According to r2SCAN, Sr2YCu2NbO8 in P4/mmm, no. 123 has a shear elastic modulus of 78.3 GPa, a Young's modulus E of 200 GPa, a Poisson's ratio σ of 0.28, a theoretical density of 5.83 g/cc, an inverse volume compressibility of 141 GPa and a universal anisotropy index A^U of 0.95. At the r²SCAN+U level, Mn3(AsO4)2 in P21/c, no. 14 shows an elastic stiffness C44 of 29.5 GPa, an elastic stiffness C55 of 36.4 GPa, an elastic stiffness C66 of 34.8 GPa, an elastic stiffness C15 of 10.6 GPa, an elastic stiffness C25 of -1.0 GPa and an elastic stiffness C35 of 5.4 GPa. At the r2SCAN level, BaIr4Ge6 in I-42m, no. 121 shows an Ir–Ge nearest-neighbor distance of 2.42 Å and a Ba–Ir nearest-neighbor distance of 3.22 Å. At the r2SCAN level, IrPdSi in Pnma, no. 62 shows a theoretical energy gap of 0.0 eV. At the r2SCAN level, LaCu6Ge2 in P4/mmm, no. 123 shows a width of the hyperbolic frequency range of 0.00 eV and a mean interband ε″ (800–2500 nm) of 33. At the r2SCAN level, ZnGa5Al4 in C2/m shows a L* value of 93, an a* coordinate in CIELAB color space of 0.00, a CIELAB yellow-blue coordinate b* of -2 and a CIE 1976 a,b chroma of 2. According to r²SCAN+rVV10, BaInGe2S6 in C2/c, no. 15 has a volume of 24 Å³/atom. According to r2SCAN, Fe2NiAuN in P4/mmm has an interband ε_2 at 0.5 eV of 47, an interband ε_2 at 0.75 eV of 41, an interband ε_2 at 1 eV of 33, an interband ε_2 at 1.25 eV of 24, an interband ε_2 at 1.5 eV of 21 and an interband ε_2 at 2 eV of 20. According to r²SCAN+U, CaNiOs2O8 in Cmmm, no. 65 has an electric field gradient (EFG) V_zz at calcium nuclei of 2.07 ×10²¹ V/m², an EFG asymmetry (Ca) of 0.89, an unsigned quadrupole coupling constant (QCC) of Ca of 2.04 MHz, a frequency of the uppermost Ca NQR line of 0.400 MHz, an electric field gradient (EFG) V_zz at nickel nuclei of -1.19 ×10²¹ V/m² and an EFG asymmetry (Ni) of 0.30. According to r²SCAN+rVV10, K2YGaCl6 in R3, no. 146 has an energy above the convex hull of 98 meV/atom, a crystal binding energy relative to isolated atoms of 3.86 eV/atom and a theoretical density of 2.45 g/cc. At the r2SCAN level, Ba2Mg4AgGe3 in P-4m2 shows a mean interband ε″ (800–2500 nm) of 17. At the r²SCAN+U+rVV10 level, KMnCrCl6 in P-31c, no. 163 shows a theoretical E_g (direct) of 2.28 eV. According to r²SCAN+rVV10, SrPoO3·H2O in P21/c, no. 14 has a formation enthalpy of -1.7 eV/atom. According to r²SCAN+U shifted to the HSE06 gap, MgMn4O8 in Pm, no. 6 has a refractive index n at 26° from [100] (λ = 589 nm) of 2.28, a refractive index at 589 nm at 28° to the c axis of 2.48 and a refractive index at 589 nm nearly normal to the ac plane of 2.66. At the HSE06 level, Li2DyTmSe4 in P2/m, no. 10 (remark: 4f levels left out) shows a theoretical energy gap of 2.4 eV. At the r2SCAN level, Pd13Bi3 in Amm2 shows a ħω_p of 2.60 eV, a r.m.s. Fermi speed of 3.30 ×10⁵ m/s, an electrical resistivity times electron MFP of 26.0 ×10⁻¹⁶ Ω m², an ω_p,min of 2.36 eV, a largest principal plasma frequency of 2.97 eV and a resistivity–mean free path product along the best axis of 21.1 ×10⁻¹⁶ Ω m².